Q: What does r2SCAN+rVV10 give for Ta2HfSiC4 (space group P3m1, no. 156) (keeping the Ta2TiSiC4 lattice)?
A: The N(E) within ~0.2 eV of E_F is 0.410 states/eV per atom.

Task: estimate the DFT-PBEsol result for ScIrCoSi (space group F-43m, no. 216).
Answer: N(E) within ~0.2 eV of E_F 0.322 states/eV per atom, Fermi-surface average of v_F 4.234 10⁵ m/s, electron spin polarization in an energy window around E_F 81.44 %, polycrystalline shear modulus in the Voigt-Reuss-Hill approximation 72.01 GPa, Young's modulus (Voigt–Reuss–Hill average) 193.4 GPa and elastic stiffness coefficient c11 286.2 GPa

Task: estimate the SCAN+rVV10 result for Sc2O (space group P-3m1, no. 164).
Answer: N(E) within ~0.2 eV of E_F 0.888 states/eV per atom and Fermi-surface average of v_F 2.721 10⁵ m/s

Task: estimate the DFT-HSE06 result for MoMn2Al5 (space group I4/mmm, no. 139) (-3% strain applied along the [100] axis).
Answer: N(E) within ~0.2 eV of E_F 0.293 states/eV per atom, electron spin polarization in an energy window around E_F -23.04 % and largest single-site spin moment (m_max) 3.647 μB

Task: estimate the WC result for RuCu3Al6 (space group P3m1).
Answer: N(E) within ~0.2 eV of E_F 0.204 states/eV per atom

Q: What does r2SCAN+rVV10 give for VPt2SSe5 (space group P3m1, no. 156)?
A: The N(E) within ~0.2 eV of E_F is 0.347 states/eV per atom, the electron spin polarization in an energy window around E_F is 62.28 %, the elastic stiffness coefficient c11 is 132.1 GPa, the elastic stiffness coefficient c12 is 83.09 GPa, the elastic stiffness coefficient c13 is 30.52 GPa and the elastic stiffness coefficient c33 is 36.69 GPa.

Task: estimate the DFT-r2SCAN result for PdNiAu6 (space group I4/mmm, no. 139) ((001) in-plane biaxial strain of -1%).
Answer: N(E) within ~0.2 eV of E_F 0.471 states/eV per atom, E_strain 0.675 meV per atom and direction-averaged in-plane stress σ_ip (positive for tension) -0.456 GPa

Q: What does BEEF-vdW give for Ir4CuPd3 (space group Fmm2)?
A: The N(E) within ~0.2 eV of E_F is 1.316 states/eV per atom.

Task: estimate the GFN1-xTB (tight binding) result for Zr2S3 (space group C2/m, no. 12).
Answer: N(E) within ~0.2 eV of E_F 2.748 states/eV per atom

Task: estimate the TPSS result for BaPdCuGa (space group R3m).
Answer: N(E) within ~0.2 eV of E_F 0.649 states/eV per atom

Q: What does optB88-vdW give for Ti2PtAl3 (space group Cmmm) (+4.5% shear strain between [100] and [010])?
A: The N(E) within ~0.2 eV of E_F is 0.677 states/eV per atom.

Q: What does DFT-HSE06 give for RhGa2 (space group P4/mmm, no. 123)?
A: The N(E) within ~0.2 eV of E_F is 0.331 states/eV per atom and the Fermi-surface average of v_F is 9.490 10⁵ m/s.